An O atom (bonded to 3 In; 3.10 Å from the defect) (the higher in coupling of 2 such) at an O vacancy holding one H (charge +1; as H on metal; the missing O was bonded to 3 In; nearest metals In at 2.1 Å, In at 2.3 Å, In at 3.1 Å, In at 3.7 Å and In at 3.9 Å) in amorphous form of In2O3 was studied in DFT-r2SCAN (remark: such values missed their lab check; a learned potential made the glass; includes a lasting rearrangement of the glass), where its C_Q(¹⁷O) equals 4.36 MHz and its electric-field-gradient (EFG) asymmetry η equals 0.33.
AlMe2(OiPr) adsorbed on bare Mo(110) (coverage 0.89 per nm², intact) was studied in vdW-DF2 (remark: the same calculation in r2SCAN+rVV10 missed its lab check; counts from the monomer, though the vapour can be largely dimers; at best metastable, as a reacted form is lower in r2SCAN+rVV10), where its adsorption energy (negative if bound) equals -1.55 eV.
Within r²SCAN+rVV10, a single Ir adatom on Ir(111) with Ag in a quarter of its top layer (remark: not checked against measurements; the added element's arrangement is assumed) is found to have a lowest hopping diffusion barrier of 1.742 eV and an energy barrier for the exchange mechanism with a surface atom of 1.085 eV.
gaseous TaCl2⁻ (triplet, anion of: tantalum dichloride) was studied in ωB97X-D3(BJ) (remark: a ground state's spin is unsure), where its Ta partial atomic charge (Hirshfeld) equals -0.34 e, its partial charge per Cl atom (Hirshfeld) equals -0.33 e, its unpaired spin population on tantalum from Hirshfeld analysis equals 1.98 and its per-atom Cl Hirshfeld spin population equals 0.01.
CH3CH(CH3)CH3 adsorbed on the Al/Co termination of CoAl(110) was studied in RPBE//rev-vdW-DF2 (remark: the same calculation in rev-vdW-DF2 missed its lab check), where its adsorption energy E_ads (negative = bound) equals 0.26 eV and its formation energy w.r.t. CH4(g) + H2(g) equals 2.62 eV.
Within RPBE//rev-vdW-DF2, the (110) face of titanium disilicide (TiSi2) (Fddd) (outer planes as cut: Si2/Ti2/Si2/Si2 at depths of 0.0/0.7/1.4/2.1 Å, axes: 4.8 × 8.3 × 8.5 Å) (remark: not checked against measurements) is found to have an electron work function of 4.00 eV. Measurements on TiSi2 (Fddd) find a work function of 4.1 eV.
The band of the Si-H stretch of SiH bonded to three Si (2 modes per cell) at the reacting site after the step Cl* + H* → HCl(g) (at two bonded surface atoms (Ge-Cl and Ge-H)) on Si(110) slab with H atoms on the remaining surface sites (computational cell 1.3 nm² in area) was studied in rev-vdW-DF2 (remark: not checked against measurements; the product may have lower forms), where its infrared band strength per cell for out-of-plane polarisation equals 25 km/mol.
Within transition-state theory on HSE06-D3(BJ)//r²SCAN+rVV10, tricarbonyl(trimethylenemethane)ruthenium adsorbed on amorphous HfO2 surface bearing 6.7 OH groups per nm² (lateral cell area 1.19 nm², under 10 Pa of gas) (remark: not checked against measurements; one patch of a glass that a learned potential made) is found to have a log10 of the equilibrium fractional coverage by the intact molecule at 250 °C, ignoring reactions of -3.6.